{"compound": "tetragonal Nb2RuPt3Si4", "space_group": "#115", "system": "at p = 15 GPa", "method": "MS-PBEl", "reflectance at 589 nm [%]": 51.97, "refractive index at 589 nm": 3.998, "extinction coefficient at 589 nm": 2.884, "refractive index at 193 nm": 2.014, "extinction coefficient at 193 nm": 2.183}
{"compound": "tetragonal calcium titanium trioxide", "system": "+1.5% [110] uniaxial strain, lateral dimensions fixed", "method": "AM05", "remark": "doubtful", "mean electron effective mass [electron masses]": 0.75}
{"compound": "L10 AuCu", "system": "(100) plane strained biaxially by -3%", "method": "HSE06", "remark": "doubtful", "energy relative to the unstrained cell [meV/atom]": 16.77}
{"compound": "orthorhombic NbZr2TiN2", "space_group": "#38", "method": "r2SCAN", "reflectance at 589 nm [%]": 49.71, "refractive index at 589 nm": 3.263, "extinction coefficient at 589 nm": 2.790, "refractive index at 193 nm": 1.843, "extinction coefficient at 193 nm": 2.234}